{"formula": "ordered Mg₀.₅Zn₀.₅S", "sg": "R3̄m, no. 166", "xc": "HSEsol", "formation energy [eV atom⁻¹]": -1.14}
{"formula": "LiTlSe₂", "sg": "I4̄2d, no. 122", "xc": "r2SCAN", "formation energy [eV atom⁻¹]": -0.74}
{"formula": "La₂IrAu", "sg": "Pbcm, no. 57", "xc": "r2SCAN", "energy to precipitate solid elemental La [eV per La atom]": 1.08}
{"formula": "Cs₄Cr₃Br₂Cl₁₀", "sg": "Cm, no. 8", "xc": "r2SCAN+U", "remark": "the magnetic order is undecided", "net spin moment [μB/atom]": 0.53}
{"formula": "NaCu₃CrS₄", "sg": "P4̄3m, no. 215", "xc": "r2SCAN", "maximum atomic magnetic moment μ_max [μB]": 1.85, "net magnetization [T]": 0.00, "FM stabilisation energy against the most favourable competing order [meV per magnetic atom]": -1}
{"formula": "InAlTe3", "sg": "Cm", "xc": "r2SCAN", "crystal density [g/cm3]": 4.39, "cohesive energy of the solid [eV atom⁻¹]": 3.05}
{"formula": "La2Y4NiAl2", "sg": "Immm", "xc": "r2SCAN", "average volume per atom [Å³/atom]": 28.2}
{"formula": "SrHgBr₄", "sg": "I4₁/a, no. 88", "xc": "r2SCAN+rVV10", "calculated bandgap [eV]": 2.62}
{"formula": "Tm₃Lu₃PtBi₂", "sg": "P6̄2m, no. 189", "xc": "r2SCAN", "formation energy [eV atom⁻¹]": -0.81}
{"formula": "Pt₈Si₃", "sg": "Pm3̄m, no. 221", "xc": "r2SCAN", "net spin moment [μB/atom]": 0.00}
{"formula": "Mg₂Hf₃Zr₂O₁₂", "sg": "P1̄, no. 2", "xc": "PBE", "net spin moment [μB/atom]": 0.00}
{"formula": "Gd₃ZrSbAs₃", "sg": "Pm3̄m, no. 221", "xc": "r2SCAN", "formation energy [eV atom⁻¹]": -1.41}